Simulation summary

r2SCAN+rVV10 run on Hg3Te2Se (space group Imm2) (remark: metallic, and in good metals electrons carry most of the heat) finished: bulk/shear modulus ratio = 3.55, longitudinal wave velocity = 2.83 km s⁻¹, transverse sound velocity = 1.28 km s⁻¹, average elastic wave velocity v_m = 1.44 km s⁻¹, T_D = 134 K, lower limit of lattice thermal conductivity = 0.29 W/mK
r2SCAN run on FeZn5 (space group Cmmm) (remark: metallic, and in good metals electrons carry most of the heat) finished: bulk/shear modulus ratio = 1.87, longitudinal wave velocity = 4.87 km s⁻¹, transverse sound velocity = 2.72 km s⁻¹, average elastic wave velocity v_m = 3.03 km s⁻¹, T_D = 380 K, lower limit of lattice thermal conductivity = 1.0 W/mK